Calculated properties

Formula	Space group	Case	Functional	Remark	Isotropic ²⁷Al hyperfine coupling a [MHz]	Axial ²⁷Al hyperfine coupling b (A∥ = a + 2b) [MHz]
wurtzite aluminum nitride	-	scandium–zirconium defect pair (Sc_Al–Zr_Al), charge -1, spin 1, about Cs symmetry, nucleus: Al with 4 N at 1.83 to 1.90 Å, 3.24 Å from the atom with the most spin, mean of 2 alike	DD-PBE0 on HSE06 geometries	the isotropic part lacks core polarization	11.8	0.75
α-alumina	R-3c	carbon–silicon defect pair (C_O–Si_Al), charge +1, spin 1, about C1 symmetry, nucleus: Al with 5 O at 1.81 to 1.99 Å and 1 C at 2.18 Å, 2.18 Å from the atom with the most spin	PBEsol on HSE06 geometries	the isotropic part lacks core polarization	31.8	5.96